| compound | symmetry | functional | B_0 [GPa] |
|---|---|---|---|
| PdNi2 | I4/mmm | PBE | 181 |
| orthorhombic Ga1 In2 N3 | No. 36 | PET-OMat-S (machine-learned potential) | 130 |
| cubic Al3 In1 P4 | No. 215 | PET-OMat-S (machine-learned potential) | 75 |
| hexagonal N6 Nb2 Ta1 V3 | No. 187 | PET-OMAD-S (machine-learned potential) | 309 |
| tetragonal Fe1 Ni2 Pd1 | No. 139 | MACE-MPA-0 (machine-learned potential) | 185 |
| Fe2VN3 | P3m1 | MACE-MPA-0 (machine-learned potential) | 105 |
| monoclinic Bi1 Sb3 Se2 Te4 | No. 8 | PBEsol | 34 |
| orthorhombic Mg2 O5 Si1 Zn1 | No. 67 | rigid-ion Morse (force field) | 150 |
| monoclinic As3 Mg2 P1 Si2 | No. 5 | PET-OMat-S (machine-learned potential) | 61 |
| Zr3ScInGa | P3m1 | MACE-MPA-0 (machine-learned potential) | 93 |
| monoclinic Cd1 Mg1 S3 Se1 Zn2 | No. 8 | PET-OMAD-S (machine-learned potential) | 63 |
| CoAg | P-6m2 | MACE-MPA-0 (machine-learned potential) | 135 |